K3MnO3 in P21/c was studied in r²SCAN, where its bulk modulus K equals 43 GPa.